Sc2AlSi2(100) surface (P4/mbm), film thickness 13.1 Å by HSE06 => E_vac − EF 3.6 eV
AgCu5 (P4/mmm) by HSE06 (remark: doubtful: it includes the strain energy of another functional's geometry) => formation energy 0.1 eV atom⁻¹
Cu2InSb (Pmc21) by vdW-DF-cx => DOS near EF (about ±0.4 eV) 0.307 states/eV per atom
Ag2ZnSiS4 (C2) by PET-MAD-S 1.6+D3(BJ) (machine-learned potential) => volume per atom 20 Å3/atom
W3SeS5 (Cm) by r2SCAN+D3(BJ) => mean nearest-neighbour (NN) distance of sulfur for a coordination number of 3 2.405 angstrom, mean nearest-neighbour (NN) distance of selenium for a coordination number of 3 2.529 angstrom
HfGe2 (P3212), Zr substituting for Hf, 1 in 9 by r2SCAN+SOC (remark: doubtful: it includes the strain energy of another functional's geometry) => substitution energy -0.3 eV
BaIn2Ga(010) surface (Amm2), film thickness 10.1 Å by PBEsol => E_vac − EF 3.5 eV
ScCu4P2 (P42/mnm), neutral Sc-on-Cu antisite, 28-atom cell, from the pure elements by r²SCAN => formation enthalpy -0.2 eV